DFT results

We ran r²SCAN on HSE06 geometries on copper incorporated on the lanthanum sublattice in hexagonal lanthana (charge -1, spin 1/2, about Cs symmetry, nucleus: La with 7 O at 2.35 to 2.77 Å, 3.31 Å from the atom with the most spin, mean of 2 alike) (remark: hardly checked against measurements for such a metal; the isotropic part lacks core polarization) and found that its isotropic ¹³⁹La hyperfine coupling a is -5.72 MHz and its axial ¹³⁹La hyperfine coupling b (A∥ = a + 2b) is 1.02 MHz.